Task: estimate the a learned potential (on structures that it relaxed and DFT didn't) result for pyrochlore Lu2V2O7 (ion: Cu, by: interstitial, directions: 1).
Answer: Em (Cu_i, lowest-barrier path, MLIP) 1.50 eV

Task: estimate the a learned potential (on structures that it relaxed and DFT didn't) result for NaScSiO4 (Pnma, #62) (ion: Cu, by: interstitial, directions: 1).
Answer: Em (Cu_i, lowest-barrier path, MLIP) 1.49 eV

Q: What does a learned potential (on structures that it relaxed and DFT didn't) give for Y3Ta7O22 (P312, #149) (ion: Cu, by: interstitial, directions: 1) (remark: here with no correction for the supercell's size)?
A: The Em (Cu_i, lowest-barrier path, MLIP) is 1.69 eV.

Task: estimate the a learned potential (on structures that it relaxed and DFT didn't) result for BeRh2O4 (Pnma) (ion: Cu, by: interstitial, directions: 1).
Answer: Em (Cu_i, lowest-barrier path, MLIP) 1.36 eV